DFT results

| Crystal | Method | Remark | E_form using solid Ir and CH4, H2O and H2 gases as references [eV] |
|---|---|---|---|
| adsorbed Ir(CO)3 on Ir(100) | optB88-vdW//rev-vdW-DF2 | the same calculation in rev-vdW-DF2 missed its lab check | 2.62 |